| crystal | space group | system | theory | result |
|---|---|---|---|---|
| trigonal PdTe₂ | P3̄m1, No. 164 | shear strain of +0.75% between the [0001] and [11̄00] directions | OFR2 | mean density of states in a window of roughly ±0.2 eV centred on EF 0.495 states/eV per atom; strain-induced change in total energy 0.085 meV/atom; σ_shear 0.145 GPa |
| monoclinic Ag₂Cu₄In₂Ni | C2/m, No. 12 | in the AuCu₄Ag₂In₂ lattice | SOGGA | mean density of states in a window of roughly ±0.2 eV centred on EF 0.393 states/eV per atom |
| tetragonal AgAsCa | I4₁md, No. 109 | - | PBEsol | mean density of states in a window of roughly ±0.2 eV centred on EF 0.299 states/eV per atom; G_VRH 18.96 GPa; VRH Young's modulus 51.62 GPa; energy per atom referenced to the P63mc structure 100.6 meV/atom; VRH Poisson's ratio 0.362; longitudinal acoustic velocity (polycrystalline average) 4.014 km/s |
| rhombohedral GeNb₂Se₂ | R3̄m, No. 166 | - | r²SCAN+D3(BJ) | mean density of states in a window of roughly ±0.2 eV centred on EF 0.491 states/eV per atom |